Computed values

eta-TiNi3 (space group P6_3/mmc), r2SCAN-optimized geometry; LAK + Boltzmann transport with a constant mean free path (remark: the same calculation in r2SCAN missed its lab check; a component's sign depends on the scattering that is assumed); weak-field ordinary Hall coefficient at 295 K with the magnetic field along the a axis: -8.41 ×10⁻¹⁰ m³/C; ordinary Hall resistivity per unit field ρH/B at 295 K for weak B along c (negative for electron-like conduction): 36.0 ×10⁻¹⁰ m³/C; ordinary Hall coefficient R0 in the weak-field limit at 295 K, averaged over directions (negative for electron-like carriers): 6.38 ×10⁻¹⁰ m³/C
Zr5AgIn3 (space group P6_3/mcm), r2SCAN-optimized geometry; HSE06 + Boltzmann transport with a constant relaxation time (remark: the same calculation in r2SCAN missed its lab check on Hall coefficients for a constant mean free path; a component's sign depends on the scattering that is assumed; so anisotropic that a polycrystal's value can lie far from the mean); weak-field ordinary Hall coefficient at 295 K with the magnetic field along the a axis: -1.50 ×10⁻¹⁰ m³/C; ordinary Hall resistivity per unit field ρH/B at 295 K for weak B along c (negative for electron-like conduction): 9.75 ×10⁻¹⁰ m³/C; ordinary Hall coefficient R0 in the weak-field limit at 295 K, averaged over directions (negative for electron-like carriers): 2.25 ×10⁻¹⁰ m³/C
SrAg2Si2 (space group I4/mmm), r2SCAN structure; LAK + Boltzmann transport with a constant relaxation time (remark: the same calculation in r2SCAN missed its lab check on Hall coefficients for a constant mean free path; a component's sign depends on the scattering that is assumed); weak-field ordinary Hall coefficient at 295 K with the magnetic field along the a axis: -0.877 ×10⁻¹⁰ m³/C; ordinary Hall resistivity per unit field ρH/B at 295 K for weak B along c (negative for electron-like conduction): -0.291 ×10⁻¹⁰ m³/C; ordinary Hall coefficient R0 in the weak-field limit at 295 K, averaged over directions (negative for electron-like carriers): -0.681 ×10⁻¹⁰ m³/C
NbSe3 (space group P2_1/m), r2SCAN cell and atomic positions, with c > a > b; LAK + Boltzmann transport with a constant relaxation time (remark: the same calculation in r2SCAN missed its lab check on Hall coefficients for a constant mean free path; without dispersion, so weakly bound layers or chains may lie too far apart; so anisotropic that a polycrystal's value can lie far from the mean; numerically unsure, as it hardly conducts in one direction); ordinary Hall coefficient R0 in the weak-field limit at 295 K, averaged over directions (negative for electron-like carriers): -34.8 ×10⁻¹⁰ m³/C
TlS (space group R-3m), r2SCAN-optimized geometry; r2SCAN + Boltzmann transport with a constant mean free path (remark: this method missed its lab check; without dispersion, so weakly bound layers or chains may lie too far apart; its Fermi surface is small, so slight doping could change this greatly; it has a gap, or nearly one, in some functional, so may be no metal; so anisotropic that a polycrystal's value can lie far from the mean); weak-field ordinary Hall coefficient at 295 K with the magnetic field along the a axis: -119 ×10⁻¹⁰ m³/C; ordinary Hall resistivity per unit field ρH/B at 295 K for weak B along c (negative for electron-like conduction): -418 ×10⁻¹⁰ m³/C; ordinary Hall coefficient R0 in the weak-field limit at 295 K, averaged over directions (negative for electron-like carriers): -219 ×10⁻¹⁰ m³/C
LaZn4 (space group Cmcm), geometry optimized at the r²SCAN level, axis convention c < a < b; HSE06 + Boltzmann transport with a constant relaxation time (remark: the same calculation in r2SCAN missed its lab check on Hall coefficients for a constant mean free path); weak-field ordinary Hall coefficient at 295 K with the magnetic field along the a axis: 3.41 ×10⁻¹⁰ m³/C; ordinary Hall coefficient for B ∥ b and ωcτ ≪ 1 at 295 K (RH < 0 for electrons): -2.22 ×10⁻¹⁰ m³/C; ordinary Hall resistivity per unit field ρH/B at 295 K for weak B along c (negative for electron-like conduction): -1.43 ×10⁻¹⁰ m³/C; ordinary Hall coefficient R0 in the weak-field limit at 295 K, averaged over directions (negative for electron-like carriers): -0.079 ×10⁻¹⁰ m³/C
Li2MgPb (space group Fm-3m), r2SCAN-optimized geometry; LAK + Boltzmann transport with a constant mean free path (remark: the same calculation in r2SCAN missed its lab check; the mean Hall coefficient's sign depends on the scattering that is assumed); ordinary Hall coefficient for ωcτ ≪ 1 at 295 K (RH < 0 for electrons): 0.603 ×10⁻¹⁰ m³/C
LuNiBC (space group P4/nmm), r2SCAN-optimized geometry; HSE06 + Boltzmann transport with a constant relaxation time (remark: the same calculation in r2SCAN missed its lab check on Hall coefficients for a constant mean free path; a component's sign depends on the scattering that is assumed); weak-field ordinary Hall coefficient at 295 K with the magnetic field along the a axis: -6.21 ×10⁻¹⁰ m³/C; ordinary Hall resistivity per unit field ρH/B at 295 K for weak B along c (negative for electron-like conduction): -0.407 ×10⁻¹⁰ m³/C; ordinary Hall coefficient R0 in the weak-field limit at 295 K, averaged over directions (negative for electron-like carriers): -4.28 ×10⁻¹⁰ m³/C
Mg2Rh (space group I4/mmm), r2SCAN-optimized geometry; r2SCAN + SOC + Boltzmann transport with a constant relaxation time (remark: the same calculation in r2SCAN missed its lab check on Hall coefficients for a constant mean free path); weak-field ordinary Hall coefficient at 295 K with the magnetic field along the a axis: 0.030 ×10⁻¹⁰ m³/C; ordinary Hall resistivity per unit field ρH/B at 295 K for weak B along c (negative for electron-like conduction): 1.93 ×10⁻¹⁰ m³/C; ordinary Hall coefficient R0 in the weak-field limit at 295 K, averaged over directions (negative for electron-like carriers): 0.663 ×10⁻¹⁰ m³/C
SrCuP (space group P6_3/mmc), r2SCAN-optimized geometry; PBEsol + Boltzmann transport with a constant mean free path (remark: the same calculation in r2SCAN missed its lab check; it has a gap, or nearly one, in some functional, so may be no metal; the mean Hall coefficient's sign depends on the scattering that is assumed; so anisotropic that a polycrystal's value can lie far from the mean); weak-field ordinary Hall coefficient at 295 K with the magnetic field along the a axis: -37.5 ×10⁻¹⁰ m³/C; ordinary Hall resistivity per unit field ρH/B at 295 K for weak B along c (negative for electron-like conduction): 9.34 ×10⁻¹⁰ m³/C; ordinary Hall coefficient R0 in the weak-field limit at 295 K, averaged over directions (negative for electron-like carriers): -21.9 ×10⁻¹⁰ m³/C
NiAsSe (space group P2_13), r2SCAN-optimized geometry; LAK + Boltzmann transport with a constant relaxation time (remark: the same calculation in r2SCAN missed its lab check on Hall coefficients for a constant mean free path; the mean Hall coefficient's sign depends on the scattering that is assumed); ordinary Hall coefficient for ωcτ ≪ 1 at 295 K (RH < 0 for electrons): -2.51 ×10⁻¹⁰ m³/C
V3Ga2N (space group P4_132), r2SCAN-optimized geometry; r2SCAN + SOC + Boltzmann transport with a constant relaxation time (remark: the same calculation in r2SCAN missed its lab check on Hall coefficients for a constant mean free path; a lower, magnetic state may exist; the mean Hall coefficient's sign depends on the scattering that is assumed); ordinary Hall coefficient for ωcτ ≪ 1 at 295 K (RH < 0 for electrons): -9.94 ×10⁻¹⁰ m³/C